Calculated properties

Formula; Space group; Functional; Refractive index at 589 nm (along a); Refractive index at 589 nm (along b); Refractive index at 589 nm (along c)
K3GaSb2; Ibam; r2SCAN+rVV10 shifted to the HSE06 gap; 3.37; 2.81; 3.51